1. KNi5TlS2 [P4/mmm, No. 123], (0 0 1) surface, spin-paired calculation: DFT-PBE WF 1.41 eV
2. GaAlS3 [C2/m]: HSE06+D3 calculated smallest valence-to-conduction band separation at the same k-point 2.84 eV, theoretical density 3.51 g/cm^3, ΔE vs. competing phases 17 meV/atom